DFT results

Task: estimate the DFT (r2SCAN) result for AlGeSbO6 in P312.
Answer: cell volume per atom 10 Å³ per atom

Task: estimate the DFT (r2SCAN) result for kesterite Ag₂MnSnSe₄.
Answer: largest site-resolved magnetic moment 4.27 μ_B, volume magnetization μ0M 0.00 T and FM stabilisation energy against the most favourable competing order -10 meV per magnetic atom

Task: estimate the hybrid DFT (HSE06) result for Rb₂TlGaF₆ in No. 216.
Answer: calculated band gap Eg 7.0 eV

Q: What does hybrid DFT (HSE06) give for La₃SbO₄(OH) in No. 160?
A: The calculated minimum direct band gap is 1.88 eV.

Q: What does hybrid DFT (HSE06) give for LiSbO₃ (lithium antimonate) in No. 70?
A: The calculated minimum direct band gap is 4.64 eV.

Task: estimate the DFT (PBE) result for KNa₂AuO₂ in No. 58.
Answer: mass per unit volume 4.61 g/cm³, energy relative to competing phases -14 meV atom⁻¹ and cohesive energy 3.15 eV atom⁻¹

Q: What does r2SCAN+rVV10 give for Bi₂TeSe₂ in No. 156?
A: The E_f is -0.4 eV atom⁻¹.
Measurements on Bi2TeSe2 (R-3m) find a formation enthalpy of -128 kJ/mol.

Q: What does DFT (r2SCAN) give for La₂IrAs₂ in No. 194?
A: The cell volume per atom is 25 Å³ per atom.